Computed values

Task: estimate the HSE06 result for the (10-10) face of alpha-UO₃ (space group P-3m1) (13.0 Å thick film).
Answer: ionization potential 8.4 eV

Task: estimate the HSE06 result for tetragonal Ca₃V₂O₇ (space group I4/mmm).
Answer: density of states within about 0.4 eV of the Fermi level 0.225 states/eV per atom

Q: What does PBEsol give for InGa3AsSb3 (space group R3m) (remark: without LO-TO splitting)?
A: The highest zone-center phonon frequency is 243 cm⁻¹.

Q: What does r2SCAN give for a neutral vacancy on the W sublattice (VW) (next to 4 Mo and 4 W) in tetragonal W₃Mo₄ (space group I4/mmm) (cell size N_atoms = 35)?
A: The mean outward shift of the defect site's first shell of neighbours is -0.021 Å and the largest shift of a host atom is 0.025 Å.

Task: estimate the HSE06 result for a neutral vacancy on the N sublattice (VN) (site 1 of 3) in monoclinic Hf₆CN₅ (space group P2/m) (cell size N_atoms = 24).
Answer: density of states within about 0.4 eV of the Fermi level 0.245 states/eV per atom

Q: What does PBEsol give for substitutional In on the Sn site (InSn) in cubic TiRhCoSn (space group F-43m) (on 1 of 8 sublattice sites) (remark: not the ground state)?
A: The substitution energy is 0.2 eV.

Task: estimate the PBEsol result for monoclinic Ca₃HfSn₂N₆ (space group C2/m).
Answer: bulk modulus 160 GPa

Task: estimate the r2SCAN+SOC result for the (010) face of monoclinic TaPt₅ (space group C2/m) (7.8 Å thick film) (remark: doubtful: it includes the strain energy of another functional's geometry).
Answer: surface energy 2.4 J/m²

Task: estimate the r2SCAN result for rhombohedral Y₃Se₂ (space group R-3m).
Answer: volume 27 Å³ per atom

Task: estimate the r2SCAN result for SrAu4In (space group F-43m).
Answer: formation energy -0.4 eV per atom

Task: estimate the PBEsol result for the (110) face of tetragonal TaRh₂Ga (space group P4/mmm) (4.1 Å thick film).
Answer: work function 4.5 eV

Q: What does PBEsol give for the (11-20) face of rhombohedral RhNiCu₂ (space group R-3m) (3.9 Å thick film)?
A: The density of states within about 0.2 eV of the Fermi level is 1.148 states/eV per atom, the spin polarisation near the Fermi level is -30.61 % and the largest spin moment on one atom is 0.654 μB.

Task: estimate the MEAM (force field) result for the (001) face of monoclinic Pt₅Ni₄ (space group C2/m) (15.1 Å thick film).
Answer: surface energy 1.8 J/m²

Task: estimate the r2SCAN+SOC result for the (100) face of tetragonal Y₄AsTe₃ (space group I4/mmm) (15.0 Å thick film).
Answer: work function 2.9 eV

Q: What does PBEsol give for cubic Cd₂Si (space group Fm-3m)?
A: The reflectance at 589 nm is 60.20 %, the extinction coefficient at 589 nm is 3.867 and the extinction coefficient at 193 nm is 1.944.

Task: estimate the r2SCAN result for Ba2Ir3RhGa10 (space group Cm).
Answer: density 8.431 g/cm³, mean distance to the nearest neighbour 2.569 Å, lattice constant a 11.58 Å, lattice constant b 7.145 Å, lattice constant c 8.441 Å and β of the conventional cell 111.4 °

Q: What does SevenNet-0 (machine-learned potential) give for the (110) face of tetragonal AgCu₂Al (space group P4mm) (4.3 Å thick film) (remark: doubtful: the cells may differ in a second way, such as a distortion that only some of them made, so their differences needn't come from the stated change)?
A: The surface energy is 0.9 J/m².

Q: What does HISS give for Pd3Pt2Ag3 (space group Amm2)?
A: The volume is 16 Å³ per atom.

Task: estimate the PBEsol result for O substituting for N in Sr2N2I (space group C2/c) (1 in 12).
Answer: substitution energy -1.9 eV

Task: estimate the PBEsol result for K4LiAg3Se4 (space group I-42m).
Answer: shear modulus (Hill average) 15.23 GPa, Young's modulus (Hill average) 39.06 GPa, highest zone-centre vibration of the computed cell 301.4 cm⁻¹, energy of mixing from KAgSe and KLiSe in the P4/nmm structure -5.097 meV/atom, Poisson's ratio (Hill average) 0.282 and longitudinal speed of sound in a polycrystal 3.351 km/s

Task: estimate the rVV10 result for substitutional Si on the C site (SiC) in trigonal Nb₂CSSe (space group P3m1) (on 1 of 7 sublattice sites).
Answer: density of states within about 0.4 eV of the Fermi level 0.314 states/eV per atom

Task: estimate the r2SCAN result for a neutral vacancy on the Fe sublattice (VFe) in tetragonal TiFe₂Al (space group P4/mmm) (pure-element reservoirs, 32-atom supercell) (remark: doubtful: the cells may be in different spin or electronic states, so their differences needn't come from the stated change).
Answer: formation energy 1.0 eV

Q: What does MVS give for tetragonal Li₂AgAsSe₄ (space group I-42m)?
A: The mean electron effective mass is 0.46 electron masses.

Q: What does HSE06 give for Mg3Hg2ZnTe6 (space group P3m1)?
A: The calculated widest gap near the Fermi level is 1.002 eV and the calculated gap between filled and empty levels is 1.002 eV.